Computed values

* MoP2 [No. 36], Pt_{Mo} center, 1-in-12 replacement: PBEsol DOS near EF (about ±0.4 eV) 0.232 states/eV per atom